{"formula": "Th3C", "sg": "Immm", "xc": "r2SCAN", "rigidity modulus [GPa]": 17, "Young modulus [GPa]": 46}
{"formula": "Ti2InC", "sg": "P63/mmc", "xc": "r2SCAN", "rigidity modulus [GPa]": 106, "Young modulus [GPa]": 253}